First-principles data

At the HSE06 hybrid DFT level, one added water molecule (whole or as two hydroxyls) in amorphous InGaZnO4 (cooled at 270 K/ps) (at a site beside a void where it rests at charge 0 as two hydroxyls, with O bonded to Ga at 1.88 Å, In at 2.14 Å, and O bonded to Ga at 1.90 Å, In at 2.24 Å) (remark: a learned potential made the glass; not checked against measurements, and a related check on crystals missed; one site in one model; includes a lasting rearrangement of the glass) shows an energy of the hydroxyl pair with respect to the undissociated molecule of -0.43 eV.